Simulation summary

compound & space group & case & functional & remark & result \\
\hline
bare anatase TiO2(101) & - & surface Ti atom (bonded to 5 O, and to Cl of the adsorbate; 0.8 Å below the adsorbate-free surface's top heavy atom) beside intact adsorbed SiMe3Cl, coverage 0.86 per nm² & HSE06 ΔSCF on r²SCAN+rVV10 geometries & its lab check passed, but had no case like this; its calibration, in a metal, may not carry over; at best metastable, as a reacted form is lower; less sure for a transition metal in a compound & BE(Ti 2p3/2) relative to E$_{vac}$ of the surface prior to adsorption (single-line experimental calibration) 463.59 eV \\
aqueous oxidation of the Si-H bond of SiH(NH2)2-H (a cluster model of hydrogen-rich nitride or polysilazane) by peracetic acid & - & 3 further explicit waters, etchant at 1 mol/L, multistep oxidation & r²SCAN-D4/SMD//B3LYP-D4 & this method missed its lab check; the change with temperature is unreliable; probably overstates the barrier, as another protonated group would leave first & log10 k (Eyring, per bond, k in s⁻¹, 80 °C, 1 M etchant) 8.5 \\
wurtzite AlN & No. 186 & Mo$_{\mathrm{Al}}$ center, charge +3 & r²SCAN + T-matrix & not checked against measurements; the defect's scattering is probably a little low; a charged defect's resonance can depend on the cell's size & lowest phonon scattering resonance frequency (sharp or broad) from phase-shift analysis 4.9 THz \\
Au/WC(0001) (W-terminated, clean), single adatom & - & - & r²SCAN+rVV10 & - & shortest distance to an W atom at the most stable adsorption site 2.69 Å; z$_{ad}$ − z$_{top}$(clean) at the lowest-energy site 2.07 Å; net Bader charge at the lowest-energy adsorption site -0.51 e; absolute value of the Hirshfeld-projected spin moment on the adatom, most stable site 0.00 μ_B \\
reaction S(O)$_2$(OH)(OOH) + Ge(OH)$_2$(GeH$_3$)$_2$ → H$_2$SO$_4$ + Ge(OH)$_2$(GeH$_3$)(OGeH$_3$) in aqueous solution & - & undissociated molecules at 1 mol/L in pure water, no explicit solvent & ωB97M-V/C-PCM//B3LYP-D4 & checked against only a few measurements & free energy of reaction ΔG$_r$ (T = 25 °C) -395.3 kJ/mol \\
clean Cu(111) surface & - & O atom (bonded to C and Ti) of intact adsorbed Ti(OiPr)4, coverage 0.67 per nm² & PBEsol ΔSCF on r²SCAN+rVV10 geometries & not checked against measurements; the hole is probably overscreened in this small cell; a charge-transfer final state, so the main line may lie higher & core-level O 1s binding-energy shift (relative to O bonded to C and Ti in gaseous Ti(OiPr)4, after adding the adsorbate-free surface's work function) 0.86 eV \\
B substituting for Si at the Σ9 (221)[1-10] symmetric tilt grain boundary in diamond-cubic Si & - & charge 0, one solute atom per 1.33 nm² & DD-PBE0 & not checked against measurements; its zero is rough, as the thin grains aren't like the bulk; a carrier is delocalized, so it depends on the cell's size; its electronic state is unsure & segregation energy at the preferred site with respect to the substitutional position in bulk Si (negative = exothermic) -0.19 eV \\
bare Co(0001) & - & surface Co atom (bonded to 9 Co, and to Br of the adsorbate; level with the adsorbate-free surface's top heavy atom; one of 6 alike) beside intact adsorbed HfBr4, coverage 1.19 per nm² & r²SCAN+rVV10 & - & smallest bonded Co–Co distance 2.41 Å; max. Co-Co bond distance 2.50 Å; Co(surface)-Br(adsorbate) bond distance 2.68 Å \\
clean W(110) surface & - & surface W atom (bonded to 10 W, and to Al of the adsorbate; level with the adsorbate-free surface's top heavy atom; W-W 2.69 to 3.17 Å, W-adsorbate Al 3.14 Å) beside the adsorbed product of the step AlCl3 → AlCl2* + Cl*, coverage 0.88 per nm² & r²SCAN on r²SCAN+rVV10 geometries & the product may have lower forms & Bader effective charge of tungsten in the ground state -0.01 e; atoms-in-molecules (AIM) charge on W with the core vacancy present and its charge counted -0.61 e \\
free-standing (111) slab of polar orthorhombic (Pca21) HfO$_2$ with 6 cation layers & - & polar axis c, 1×2 cell, with 2 × (OH⁻ added on the positive face and H⁺ added on the negative face), doped with 2 Y for Hf and 1 O vacancy per 90 Å² cell, dopants in the outermost cation layer at the polarization's positive face & r²SCAN on r²SCAN+rVV10 geometries & the same calculation in r2SCAN+rVV10 missed its lab check & E$_{seg}$(Y) relative to the slab's central layers (negative means segregation is preferred) -1.734 eV per Y \\
gas-phase dissociation Pd(MeCp)(allyl) → Pd(MeCp) + allyl & - & - & PBE0-D3(BJ)//ωB97X-D3(BJ) & not checked against measurements & bond strength (BDE, 0 K) 2.96 eV \\
amorphous In-Ga-Zn-O (In:Ga:Zn = 10:1:1) & - & In atom (bonded to 5 O; to 4 O without the defect; 3.14 Å from the defect) at an O vacancy with one H 2.3 Å away (charge -1; as H on metal; the missing O was bonded to 3 In; the metals nearest to the vacant site are In at 1.5 Å, In at 1.9 Å, In at 2.3 Å, In at 3.1 Å and In at 3.5 Å) & r2SCAN & not checked against measurements; a learned potential made the glass; it may ionize in a larger cell; metals trap two of the electrons, and in HSE06 such forms are almost never as stable as charge +1; without the cell's charged background, about 0.2 eV higher per unit of positive charge; with the core hole its sign may differ & initial-state In 1s core-level binding energy shift relative to the In average in the defect-free film -0.21 eV; initial-state indium 1s core-electron binding energy minus that of the same atom without the defect -0.13 eV \\
rutile SnO2 & P42/mnm & Ru on Sn's site, charge +1, spin 3/2, about D2h symmetry, nucleus: Ru with 6 O at 1.95 to 1.98 Å, part of the defect and with the most spin & PBEsol on HSE06 geometries & - & atomic spin population (Voronoi partitioning) 1.891 electrons \\
InAlP2 (P-4m2) with Si on 3.12% of the In sites (3.4×10²⁰ cm⁻³) & - & ordered alloy, periodic array of neutral dopants, at the undoped r2SCAN lattice, no spin-orbit coupling & TASK on r²SCAN geometries & not checked against measurements & number of free electrons per dopant atom 1 \\
cubic CdS & No. 216 & Bi$_{\mathrm{S}}$ center, with the pure elements as reservoirs & rev-vdW-DF2 with HSE06 band edges & not checked against measurements & E$_{form}$ (E$_F$ at midgap) 3.11 eV; lowest-formation-energy charge state at midgap 0.00 e \\
fluorine-terminated m-HfO$_2$($\bar{1}$11) with a F surface density of 18.3 nm⁻² & - & reaction Hf(CH3CN)* + 4 F* → Hf vacancy + HfF4(CH3CN)(g) at a top Hf atom (originally bonded to 6 F; already out on the surface, 6.3 Å from its lattice site), in a rebuilt form of the surface, 1.31 nm² cell & ωB97M-V//r²SCAN+rVV10 & not checked against measurements; the surface has many rebuilt forms, and lower ones may exist; the surface is metastable, as it has a lower form & energy required for desorption of the etch product 3.08 eV \\
second transition state in the aqueous oxidation of the In-P bond of In(OH)2(H2O)-PH2 (a cluster model of InP) by H2O2 with H3O⁺ & - & 3 further explicit waters, etchant at 1 mol/L, its parts already together, multistep oxidation; at this point: In-O forms & B3LYP-D4/C-PCM & - & length of the In–P bond to the leaving group 2.564 Å; magnitude of the imaginary wavenumber 92 cm^-1; forming In–O bond distance 2.734 Å; ∠(forming bond, bond to LG) 70 degrees \\
rutile GeO$_2$ & No. 136 & Ag$_{\mathrm{i}}$ center, in the lowest form on its migration path & r2SCAN & the supercell may bias an open shell's anisotropy; not checked against measurements & lowest principal value of the force dipole tensor at defect charge q = +2, Fermi level at the top of the valence band (positive when it dilates the crystal) 17.8 eV; middle eigenvalue of the elastic dipole tensor, charge state +2, E$_F$ at the valence band maximum (positive for lattice expansion) 33.3 eV; largest elastic dipole eigenvalue at charge +2, Fermi energy at the valence-band maximum (positive if the lattice expands) 45.7 eV \\
interstitial hydrogen near the interface between amorphous Al$_2$O$_3$ and the underlying amorphous Si$_3$N$_4$ & - & 2.3 Å into the amorphous Si3N4 from interface 2, bonded to 1 N at charge +1, bonded to 1 Al + 1 Si at charge -1, Fermi level at the VBM of amorphous Si3N4, against H2 molecules & r2SCAN & one site in one model; not checked against measurements & E$_{form}$(q = +1) -1.24 eV \\
the reaction (CH3)2NNH2* → CH3N(CH2)NH2* + H* on Mo(110) precovered with 2.7 CH2CHCH2 per nm² & - & 1.12 nm² cell & r²SCAN+rVV10//rev-vdW-DF2 & the same calculation in rev-vdW-DF2 missed its lab check on clean surfaces' barriers; any barrier to entering the layer is left out & transition-state energy relative to the gas-phase reactant -0.71 eV \\
amorphous gallium zinc oxide with an atomic Ga:Zn ratio of 1:2 & - & O atom (bonded to 1 Ga and 2 Zn; 2.79 Å from the defect) at an O vacancy holding one H (charge -1; as H on metal; the missing O was bonded to 1 Ga and 2 Zn; nearest metals Zn at 1.5 Å, Ga at 1.6 Å, Zn at 1.9 Å, Ga at 3.2 Å and Zn at 3.2 Å) & HSE06 on r²SCAN geometries & such values missed their lab check; a learned potential made the glass; metals trap two of the electrons, and in HSE06 such forms are almost never as stable as charge +1; the sign means little, as η is near 1 & ¹⁷O C_Q 4.31 MHz \\
amorphous InGaZnO$_4$ with 6.9 OH/nm² & - & band of the torsion of OH bonded to Ga (one mode per cell) at the reacting site before the step O-H* + HfCl4 → O-HfCl3* + HCl, 1.2 nm² cell & PBEsol & such values missed their lab check in r2SCAN+rVV10; one small patch, and a learned potential made the glass & harmonic vibrational wavenumber ν̃ 576 cm^-1 \\
β-Si$_3$N$_4$(0001) terminated with 6.0 NH$_2$ and 6.0 NH groups per nm² & - & reaction Al-N-H* + BCl3 → Al-N-BCl2* + HCl (next cycle's ligand exchange; following N-H* + AlMe3 → N-AlMe2* + CH4 and then N-AlMe2* + NH3 → N-AlMe(NH2)* + CH4 and then N-AlMe(NH2)* + NH3 → N-Al(NH2)2* + CH4; the grafted Al is bonded to one N and two NH2 of the surface), 1.50 nm² cell & r²SCAN+rVV10 & - & pre-reaction HOMO level of the slab relative to E$_{vac}$ -4.43 eV; energy of the slab's lowest unoccupied state relative to the vacuum level before reaction -0.80 eV; change in the supercell dipole moment along the outward surface normal from the pre-reaction surface to the TS -1.54 e Å \\
amorphous-phase Ga$_2$O$_3$ & - & O atom (bonded to 3 Ga; 3.45 Å from the defect) (the higher in coupling of 2 such) at an O vacancy with one H 2.4 Å away (charge -1; as H on metal; the missing O was bonded to 4 Ga; the metals nearest to the vacant site are Ga at 1.2 Å, Ga at 1.5 Å, Ga at 3.2 Å, Ga at 3.4 Å and Ga at 3.4 Å) & r2SCAN & such values missed their lab check; a learned potential made the glass; metals trap two of the electrons & ¹⁷O C_Q 4.86 MHz; EFG asymmetry parameter η 0.52 \\